compound  space group  theory  electron effective mass m* [m0]
LaYNb<sub>2</sub>O<sub>8</sub>  #3  PBE  1.84